First-principles data

formula & case & functional & remark & q_Bader of the reacting Ga atom at the TS [e] & q_Bader of the reacting N atom at the TS [e] \\
\hline
otherwise clean GaN(11-20) surface & reaction NH3(g) + H* → NH2* + H2(g) (exchange with a surface group; the molecule's H atom bonds to the surface group's H atom, and the rest of the molecule stays on the surface) at a surface Ga atom, 1.14 nm² surface cell & r²SCAN+rVV10 & the saddle covers only a later part of the step & 1.70 & -1.25 \\